Computed values

We ran DFT (PBEsol) on the bismuth lanthanum aluminum oxide Bi₂LaAlO₆ (R3) and found that its formation enthalpy is -2.2 eV/atom.